DFT results

[AM05] La2BiAs (P4/mmm): calculated energy gap = 0.00 eV
[SG4] InAl3P2Sb2 (Cmm2): longitudinal sound velocity vl (polycrystalline) = 5.086 km/s, isotropic aggregate VS = 2.740 km/s, Debye temperature (elastic) = 309.4 K
[rVV10] C3H6N10O3 (P1), P = 2 GPa: calculated minimum direct energy gap = 1.406 eV
[hybrid DFT (HSE06)] Rb2TeO2F4 (I4/m), -2.25% uniaxial strain along [100], other dimensions held: R(589 nm) = 3.596 %, n at 589 nm = 1.468, 589 nm extinction coefficient = 0.000, n at 193 nm = 1.652, 193 nm extinction coefficient = 0.085